Simulation summary

Crystal	Symmetry	Method	Result
Ga₂PtRu	P4/mmm, tetragonal	r2SCAN	unscreened Drude plasma frequency ħω_p 5.58 eV; unscreened plasma energy (minimum over polarisation directions) 4.89 eV; position of the lowest plasmon resonance 19.95 eV; plasmonic quality factor −ε_1/ε_2 at 633 nm 0.01; solar energy absorption of an opaque layer 45 %; T_lum (film thickness 10 nm) 31 %
Al₄CoPr	Pmma, orthorhombic	r2SCAN	volume 18 Å³ per atom
C16H12CdN2O8	P2/c	r2SCAN+rVV10	elastic stiffness constant C11 37.9 GPa; elastic stiffness constant C12 29.8 GPa; elastic stiffness constant C13 15.3 GPa; elastic stiffness constant C22 63.9 GPa; elastic stiffness constant C23 12.1 GPa; elastic stiffness constant C33 13.8 GPa
In₃O₇W	P1, triclinic	r2SCAN+U	electron effective mass at 9° from [1−1−1] 0.41 mₑ; electron effective mass at 13° from [1−11] 0.42 mₑ; electron effective mass at 11° from [110] 0.45 mₑ
Fe₉NbTa₂	R-3m, rhombohedral	r2SCAN	plasma energy ħω_p 2.65 eV; square root of the mean-square Fermi velocity 2.30 ×10⁵ m/s; ρλ 18.5 ×10⁻¹⁶ Ω m²; lowest plasma frequency ω_p 2.11 eV; highest plasma frequency ω_p in any direction 2.88 eV; resistivity scaling figure of merit ρλ for the best axis 16.3 ×10⁻¹⁶ Ω m²
Al₂Ba₃Te₆	C2/c, monoclinic	r2SCAN+rVV10	volume 37 Å³ per atom
Sr2MgRuO6	R-3	r2SCAN	magnetic moment at the Ru site 1.07 μB; magnetic moment at the O site 0.07 μB
Al₃Ga₂Sc	C2/c, monoclinic	r2SCAN	hyperbolic bandwidth 0.00 eV; interband ε_2 averaged over 800–2500 nm 62
O₂₄Rb₄Te₃V₆	R-3c, rhombohedral	r2SCAN shifted to the HSE06 gap	long-wavelength index of refraction 1.91; high-frequency relative permittivity 3.67; n(589 nm) 1.97; birefringence Δn at long wavelengths 0.022; 589 nm birefringence 0.022; Abbe number 23
LiNPPa	P4/nmm, tetragonal	r2SCAN	distance to the convex hull 0.0 meV atom⁻¹; cohesive energy E_c 5.55 eV atom⁻¹; mass density 7.47 g cm⁻³; formation energy per atom including spin-orbit coupling -1.532 eV atom⁻¹
Mg₂NiZn	Imm2, orthorhombic	r2SCAN	volume 16 Å³ per atom
Li₄P₂S₆	P-3m1, trigonal	r2SCAN	distance to the convex hull 0.0 meV atom⁻¹; cohesive energy E_c 3.59 eV atom⁻¹; mass density 2.21 g cm⁻³
Ac₂IRh₂	P-6m2, hexagonal	r2SCAN+rVV10	occupation n_6d per Ac atom 2.0; barycentre of the filled part of the Ac 6d band referenced to the Fermi energy -2.75 eV; occupation n_5f per Ac atom 0.3; barycentre of the filled part of the Ac 5f band referenced to the Fermi energy -2.86 eV; occupation n_4d per Rh atom 8.2; barycentre of the filled part of the Rh 4d band referenced to the Fermi energy -2.65 eV
La3TaO7	Cmmm	r2SCAN	c-axis hole mass m_h,c 1.2 mₑ; m*_h,a 2.3 mₑ; hole mass along the b-axis 3.6 mₑ
Zr3In	Pm-3m	r2SCAN	modulus of rigidity 55.3 GPa; Young's modulus E 140 GPa; Poisson ratio (ν) 0.27; mass density 7.25 g cm⁻³; modulus of hydrostatic compression 99.9 GPa; Ranganathan–Ostoja-Starzewski anisotropy index 0.77
Li4BiNiO6	C2	r2SCAN+U	largest on-site spin moment (sphere-integrated) 0.98 μB
BFMn₂O₃	Pnma, orthorhombic	r2SCAN+U	ΔE_f -2.5 eV atom⁻¹
Cl₈Fe₂MnTl	P1, triclinic	r2SCAN+U+rVV10 shifted to the HSE06 gap	index of refraction at 589 nm for light polarized 41° from the c-axis 1.99; refractive index for 589 nm light polarised at an angle of 51° to the a-axis 1.99; refractive index at 589 nm in a direction 39° from the b axis 2.01
alpha-FeNaO₂	R-3m, rhombohedral	r2SCAN+U	∂E_g/∂p -10.5 meV/GPa; calculated hydrostatic deformation potential of the gap (dE_g/dlnV) 1.32 eV; calculated dE_g^dir/d ln V 1.04 eV; relative change in magnetic moment per unit volumetric strain, (dM/M)/(dV/V) 0.01; modulus of hydrostatic compression 126 GPa
CuZrF6	I4/mmm	r2SCAN	ΔE_f -3.2 eV atom⁻¹
Al₅Ba₄GeSr	P-6m2, hexagonal	r2SCAN	elastic stiffness constant C11 61.3 GPa; elastic stiffness constant C12 16.8 GPa; elastic stiffness constant C13 20.1 GPa; elastic stiffness constant C33 68.5 GPa; elastic stiffness constant C44 20.7 GPa
Ti4Ir2Zn3	C2/m	r2SCAN	⟨V_Bader⟩(Ti) 10.5 Å3; ⟨V_Bader⟩(Ir) 25.8 Å3; ⟨V_Bader⟩(Zn) 15.3 Å3
As₂Bi₃Sc₆Te	C2/m, monoclinic	r2SCAN	Te 5p contribution to N(E_F) in states per eV per Te atom 0.062
Al₂Au₄MgZn	R-3m, rhombohedral	r2SCAN	C_abs/V of a small sphere in water (400–700 nm) 8.2 μm²/μm³; C_abs/V of a small sphere in water (700–1350 nm) 2.7 μm²/μm³